Computed values

r2SCAN on HSE06 geometries gives the Fᵢ-Sc_Ga associate in hexagonal gallium mononitride (charge 0, spin 1/2, about Cs symmetry, nucleus: Ga with 4 N at 1.89 to 1.96 Å, 1.89 Å from the atom with the most spin) (remark: this charge is never the stable one; the isotropic part lacks core polarization; in a test radical the isotropic part was over 25% off the all-electron value) a Fermi contact term for ⁶⁹Ga of -105 MHz and a b(⁶⁹Ga) (axial hf term, A∥ = a + 2b) of 2.30 MHz.